Calculated properties

Crystal	Symmetry	Functional	Result
Sc2TiN3	#12	r2SCAN meta-GGA	density 4.69 g/cm³; energy above competing phases 4 meV/atom; cohesive energy 6.62 eV/atom; states at Fermi level 0.24 per eV per atom
Y17Zr20N40	#160	DFT (PBEsol)	density 6.33 g/cm³; energy above competing phases 52 meV/atom; states at Fermi level 0.15 per eV per atom
KBiWMoO8	I-4	r²SCAN+rVV10	density 6.50 g/cm³; cohesive energy 5.52 eV/atom
Sc3ZrP4	#194	r2SCAN meta-GGA	density 3.89 g/cm³; energy above competing phases 43 meV/atom; cohesive energy 5.55 eV/atom; states at Fermi level 0.34 per eV per atom